First-principles data

| Formula | Case | Method | Remark | Adsorption energy difference from the bare surface (positive if weaker) [eV] |
|---|---|---|---|---|
| OH adsorbed on (321)-oriented molybdenum after prior adsorption of 2.4 C₅H₅ groups per nm² | 1.67 nm² of surface per periodic cell | optB88-vdW//rev-vdW-DF2 | the same calculation in rev-vdW-DF2 missed its lab check on clean surfaces; the layer rearranges into a lower form than its reference; the clean surface's cell may differ in width | 0.19 |